Calculations on monoclinic CdSbSe$_2$I (No. 12) with rVV10+SOC (remark: doubtful: it includes the strain energy of another functional's geometry) yield a formation energy per atom of -0.5 eV/atom. Calculations on monoclinic LiCu$_2$TaSe$_3$S (No. 8) with WC yield a formation energy per atom of -0.6 eV/atom. Calculations on Se substituting for I (2-fold site) in PoI4 (P-1) (1 in 24) with rVV10 yield a substitutional energy of 1.6 eV. With PBEsol, we obtain for an orthorhombic PtAu$_5$(010) slab (No. 65) (17.9 Å thick film) (remark: doubtful: the k-mesh, or the interpolation on it, may be too coarse) a work function φ of 5.2 eV. Calculations on a rhombohedral Ta$_6$Mo(10$\bar{1}$0) slab (No. 148) (10.5 Å thick film) with HISS (remark: doubtful: it includes the strain energy of another functional's geometry) yield a surface energy per unit area of 3.1 J/m2. Calculations on a neutral Ti$_\text{Te}$ center (site 4 of 5) in trigonal ordered Hf$_{0.2}$Ti$_{0.8}$Te$_2$ (No. 164) (supercell size: 45 atoms, reference: pure elements) with HSE06+D3(BJ) (remark: doubtful: it includes the strain energy of another functional's geometry) yield a formation energy E$_f$ of 4.3 eV. With PBEsol, we obtain for a Ge$_\text{Tl}$ center in tetragonal NaPdTl$_2$F$_6$ (No. 139) (1 of 6 replaced) (remark: doubtful: the average over energy may be far from the value at the Fermi level itself, and can even change the other way) a near-Fermi-level density of states (DOS, window half-width ≈ 0.4 eV) of 0.234 states/eV per atom. With HSE06, we obtain for a tetragonal ScNi$_2$Ge$_2$(100) slab (No. 139) (3.9 Å thick film) (remark: doubtful) a work function φ of 4.4 eV. With r²SCAN, we obtain for a hexagonal MgLaCu$_2$(10$\bar{1}$0) slab (No. 194) (7.9 Å thick film) a surface energy per unit area of 1.2 J/m2. Calculations on monoclinic MgZn$_5$O$_6$ (No. 12) with PBEsol yield a m$_e$* of 0.21 mₑ. Calculations on orthorhombic AgCu$_2$AsS$_4$ (No. 31) with HSE06 yield a formation energy per atom of -0.3 eV/atom. Calculations on a neutral v$_\text{Hf}$ center (next to 6 N) in trigonal Hf$_8$C$_3$N$_3$S$_2$ (No. 164) (simulation box of 48 atoms) with MS1 yield a near-Fermi-level density of states (DOS, window half-width ≈ 0.4 eV) of 0.239 states/eV per atom. Calculations on Au substituting for Pd in Ti2Pd2AlSb (I-42d) (1 in 8) with r²SCAN yield a length of lattice vector a of 6.093 Å, a c-axis lattice parameter of 12.20 Å, a doped-site bond distance d$_{avg}$, averaged over the 8 nearest neighbours of 2.686 Å and a volume change per atom of 0.900 %. Calculations on a neutral v$_\text{Ru}$ center (4-fold site) in hexagonal CaRu$_6$P$_4$ (No. 187) (simulation box of 33 atoms) with PBEsol (remark: doubtful: the average over energy may be far from the value at the Fermi level itself, and can even change the other way) yield a near-Fermi-level density of states (DOS, window half-width ≈ 0.4 eV) of 0.571 states/eV per atom. Calculations on monoclinic Ag$_2$CuAl (No. 12) with vdW-DF3-opt2 yield a near-Fermi-level density of states (DOS, window half-width ≈ 0.4 eV) of 0.311 states/eV per atom. With mBEEF, we obtain for rhombohedral Ag$_2$ZrCl$_6$ (No. 148) (remark: doubtful: it includes the strain energy of another functional's geometry) a formation energy per atom of -1.4 eV/atom. With HSEsol, we obtain for hexagonal Nb$_4$AlGeC$_2$ (No. 187) a near-Fermi-level density of states (DOS, window half-width ≈ 0.4 eV) of 0.317 states/eV per atom. Calculations on rhombohedral SrPbScBiO$_6$ (No. 146) with SevenNet-l3i5+D3(BJ) (machine-learned potential) yield a volume of 14 Å³/atom. With BEEF-vdW, we obtain for a Te$_\text{Se}$ center (6-fold site) in rhombohedral ScAgSe$_2$ (No. 160) (1 of 14 replaced) a theoretical largest eigenvalue gap in the neighborhood of the Fermi level of 0.893 eV and a theoretical ε(lowest unoccupied) − ε(highest occupied) of 0.893 eV. With mTASK, we obtain for rhombohedral CsK$_2$InCl$_6$ (No. 146) a theoretical largest eigenvalue gap in the neighborhood of the Fermi level of 5.784 eV and a theoretical ε(lowest unoccupied) − ε(highest occupied) of 5.784 eV. Calculations on the (100) surface of YbRu2Ge2 (I4/mmm) (10.5 Å film) with PBEsol yield a surface energy per unit area of 2.0 J/m2. With HSEsol, we obtain for the (11-20) surface of BeZnS2 (Cm) (3.6 Å film) a theoretical bandgap of 4.8 eV. With PBEsol, we obtain for a tetragonal LaPdZnGa$_2$(100) slab (No. 119) (8.7 Å thick film) a near-Fermi-level density of states (DOS, window half-width ≈ 0.2 eV) of 0.552 states/eV per atom. With HSE06, we obtain for the (11-20) surface of Ga3AlAs3Sb (R3m) (6.1 Å film) a theoretical E$_g$^dir of 0.911 eV. Calculations on a neutral Pd$_\text{Cu}$ center (site 2 of 2) in monoclinic YPd$_6$Cu$_6$ (No. 12) (simulation box of 26 atoms) with r²SCAN yield a mean radial displacement of the defect's first coordination shell (positive outward) of 0.050 Å and a maximum host-atom displacement of 0.069 Å. Calculations on the (110) surface of Co2Pt (I4/mmm) (9.3 Å film) with HSE06 yield a theoretical bandgap of 0.0 eV. Calculations on orthorhombic MgZn$_2$NiO$_4$ (No. 65) with MACE-MPA-0 (machine-learned potential) yield an isotropic shear modulus μ (Hill approximation) of 84.43 GPa, a Hill-averaged Young's modulus of 218.1 GPa, a highest phonon frequency at q = 0 for the cell used in the calculation of 510.4 cm⁻¹, an alloy formation enthalpy from the Cmmm parent compounds Mg$_3$NiO$_4$ and Zn$_3$NiO$_4$ of 2.333 meV/atom, a Poisson's ratio from the Hill-averaged bulk and shear moduli of 0.292 and a polycrystalline longitudinal sound velocity of 7.035 km/s. Calculations on a (100) slab of orthorhombic LiInS$_2$ (lithium thioindate) (No. 33) (10.3 Å thick film) with HSE06 yield a surface energy per unit area of 0.5 J/m2. With PBEsol, we obtain for rhombohedral Ta$_2$VFe$_3$ (No. 166) a near-Fermi-level density of states (DOS, window half-width ≈ 0.4 eV) of 1.214 states/eV per atom, a spin polarization around the Fermi energy of -11.82 % and a largest single-site spin moment (m$_{max}$) of 0.783 μB. With rSCAN, we obtain for orthorhombic CoNiSi$_4$ (No. 59) a near-Fermi-level density of states (DOS, window half-width ≈ 0.4 eV) of 0.183 states/eV per atom. With PET-OMat-S (machine-learned potential), we obtain for an Ag$_\text{Cu}$ center in tetragonal Nb$_4$CuSi (No. 124) (1 of 8 replaced) a substitutional energy of 1.2 eV. With DD-PBE0, we obtain for monoclinic In$_6$P$_5$As (No. 5) a theoretical largest eigenvalue gap in the neighborhood of the Fermi level of 0.964 eV and a theoretical ε(lowest unoccupied) − ε(highest occupied) of 0.964 eV.